First-principles data

formula & space group & case & theory & remark & result \\
\hline
HfZrPtTe$_{6}$ & P3m1 & neutral $\mathrm{V_{Te}}$ (site 3 of 6), 36-atom supercell, elemental reference states & r2SCAN & doubtful: it includes the strain energy of another functional's geometry & E$_{f}$ 3.4 eV \\
Pb4S3Se & Pmmn & (100) surface, 8.4 Å film & PBEsol & - & conduction band minimum below the vacuum level 3.5 eV \\
ordered Ta$_{7}$W$_{0.5}$Mo$_{0.5}$ & P4/mmm & - & r²SCAN+D3(BJ)-ATM & - & density of states within about 0.4 eV of the Fermi energy 1.156 states/eV per atom \\
W$_{2}$GaSi$_{3}$ & P4mm & neutral $\mathrm{V_{W}}$ (next to 1 Ga and 9 Si), supercell of 24 atoms & r2SCAN & - & average outward displacement of the defect's nearest neighbors -0.006 Å; max. displacement of host atoms 0.079 Å \\